{"compound": "BSCl", "space_group": "Amm2", "method": "rev-vdW-DF2", "density [g/cm3]": 1.99, "energy above the convex hull of competing phases [meV/atom]": 54}
{"compound": "Na2SiSe3", "space_group": "Cmc21", "method": "r2SCAN", "density [g/cm3]": 3.10, "energy above the convex hull of competing phases [meV/atom]": 39, "atomisation energy per atom [eV/atom]": 3.38}